1. Si dangling bond (backed by two C and one O) with added H near the interface of SiO2 on 3C-SiC(001), 0.7 Å into the 3C-SiC from interface 1: DFT (r2SCAN) (remark: one site in one model; a lower structure may be missing; the same calculation in HSE06 missed its lab check) H binding energy at fixed charge state q = 0 (free-atom reference, positive = bound) 3.78 eV, binding energy (positive if bound) relative to a free H atom (Fermi level at the VBM of 3C-SiC) 2.80 eV, binding energy (positive if bound) relative to a free H atom (Fermi level at mid-gap of 3C-SiC) 3.65 eV, binding energy (positive if bound) relative to a free H atom (Fermi level at the CBM of 3C-SiC) 3.78 eV